Calculated properties

r2SCAN+D4 run on Ti₃Se₂S₄ (P3m1, trigonal) finished: bulk modulus = 37 GPa
DFT (r2SCAN) run on Pr₃Pd₂PtAl₃ (P-62m, hexagonal) finished: bulk modulus = 91 GPa
DFT (r2SCAN) run on Sr₃Lu₄O₉ (R3, rhombohedral) finished: bulk modulus = 127 GPa
DFT (r2SCAN) run on CoBe₂ (Cmcm, orthorhombic) finished: bulk modulus = 185 GPa
r2SCAN+rVV10 run on Bi₄SnTe₇ (P-3m1, trigonal) finished: bulk modulus = 32 GPa
DFT (r2SCAN) run on BaSe2S (P-421m) finished: bulk modulus = 33 GPa
DFT (r2SCAN) run on Ca₃SnH₂ (Cmcm, orthorhombic) finished: bulk modulus = 39 GPa
DFT (r2SCAN) run on Fe₁₃Ga₃ (Amm2, orthorhombic) finished: bulk modulus = 152 GPa
DFT (r2SCAN) run on ScZr₃N₄ (Cmmm, orthorhombic) finished: bulk modulus = 251 GPa
DFT (r2SCAN) run on Zr2Se (Pnnm) finished: bulk modulus = 125 GPa
r2SCAN+U run on CuFeO₃ (C2/m, monoclinic) finished: bulk modulus = 78 GPa
DFT (r2SCAN) run on TbFe₄Al₈ (I4/mmm, tetragonal) finished: bulk modulus = 119 GPa
DFT (r2SCAN) run on TiIr₃Al₂ (P4/mmm, tetragonal) finished: bulk modulus = 250 GPa
DFT (r2SCAN) run on Pd₅P (C2/m, monoclinic) finished: bulk modulus = 150 GPa
r2SCAN+rVV10 run on orthorhombic magnesium germanium nitride (Pna2₁, orthorhombic) finished: bulk modulus = 165 GPa
DFT (r2SCAN) run on α-CuVO₃ finished: bulk modulus = 128 GPa
r2SCAN+U run on Ti2WO6 (P-31m) finished: bulk modulus = 235 GPa
DFT (r2SCAN) run on Sr₃PuO₆ (R-3, rhombohedral) finished: bulk modulus = 91 GPa
DFT-PBEsol run on Zr2AlN (P63/mmc) finished: bulk modulus = 151 GPa
r2SCAN+rVV10 run on SrSbF₅ (Pbcm, orthorhombic) finished: bulk modulus = 46 GPa
DFT (r2SCAN) run on Rh₃Al₂B₂ (Cmmm, orthorhombic) finished: bulk modulus = 222 GPa
DFT-PBEsol run on half-Heusler MgPdSb (F-43m, cubic) finished: bulk modulus = 90 GPa
r2SCAN+rVV10 run on CuBe₂GaTe₄ (I-4, tetragonal) finished: bulk modulus = 60 GPa
r2SCAN+rVV10 run on In₃Se₄ (Fd-3m, cubic) finished: bulk modulus = 56 GPa